| crystal | space group | case | method | remark | total magnetization of the cell [μB] | maximum spin magnetic moment on a single atom [μB] |
|---|---|---|---|---|---|---|
| GeFCl | #1 | neutral vacant chlorine site (2-fold site), 36-atom simulation cell | LDA | - | 1 | 0.397 |
| In4Al3N7 | I-4m2 | Pb substituting for In (site 1 of 2), 25% Pb | LC-ωPBE | doubtful | 0.250 | 0.102 |
| MoRaF6 | #166 | substitutional chlorine on the fluorine site, sublattice concentration 1/18 | HSE06 | - | 6 | 1.255 |
| Al2Ga6AsSb7 | #156 | neutral antisite arsenic on the aluminum sublattice (site 1 of 2), 48-atom simulation cell | PBEsol | doubtful | 0.217 | 0.022 |
| β-TaNO | - | substitutional lutetium on the tantalum site, with 6.25% lutetium | r2SCAN | - | 2 | 0.422 |
| wurtzite cadmium(II) selenide | - | substitutional copper on the cadmium site, sublattice concentration 1/18 | r2SCAN+D3(BJ)-ATM | - | 0.920 | 0.291 |
| SnFeMnTa | #216 | neutral antisite iron on the tin sublattice, 32-atom simulation cell | r2SCAN+rVV10 | doubtful: the moment doesn't fit the electron count, so bands are partly filled on this k-mesh | 38.96 | 3.111 |
| VNbO5 | #62 | substitutional scandium on the niobium site, sublattice concentration 1/4 | PBEsol | - | 1.974 | 0.273 |